Calculated properties

RPBE on r2SCAN geometries run on Li atom dissolved interstitially in amorphous Ru50Ti50, largest-void insertion with ionic relaxation, mean of the per-site values (remark: not checked against measurements; a learned potential made the glass; some hops don't start from their lowest state) finished: solution energy at the transition state of the lowest-barrier hop (bulk Li reference) = 1.31 eV
RPBE on r2SCAN geometries run on P atom dissolved interstitially in amorphous Cu50Ta50, largest-void insertion with ionic relaxation, mean of the per-site values (remark: not checked against measurements; a learned potential made the glass; some hops end in hardly any well; other atoms move most in some hops) finished: solution energy at the transition state of the lowest-barrier hop (bulk P reference) = -0.29 eV
RPBE on r2SCAN geometries run on Mo atom dissolved interstitially in amorphous Ti37Al27C36, largest-void insertion with ionic relaxation, mean of the per-site values (remark: the same calculation in r2SCAN missed its lab check; a learned potential made the glass; an estimate, as the glass settled further at some sites; single hops understate the barrier to diffusion) finished: solution energy at the transition state of the lowest-barrier hop (bulk Mo reference) = 1.88 eV
PBEsol on r2SCAN geometries run on Hf atom dissolved interstitially in amorphous Ti35Al15N50, largest-void insertion with ionic relaxation, mean of the per-site values (remark: the same calculation in r2SCAN missed its lab check; a learned potential made the glass; other atoms move most in some hops; an estimate, as the glass settled further at some sites; single hops understate the barrier to diffusion) finished: solution energy at the transition state of the lowest-barrier hop (bulk Hf reference) = 0.32 eV